First-principles data

We ran r2SCAN+rVV10 on a vacuum-separated ZrO<sub>2</sub> (101) slab containing 5 cation planes and constructed from the tetragonal structure (space group P42/nmc) (indexed on a 3.6 × 3.6 × 5.2 Å cell, with 4 × (O replaced by NH) on each face per 45 Å² cell) (remark: not checked against measurements) and found that its change from the bulk in the spacing between cation layers 1 and 2 (counted from the surface, mean of both faces) is -2.6 % and its change from the bulk in the spacing between cation layers 2 and 3 (counted from the surface, mean of both faces) is -0.2 %.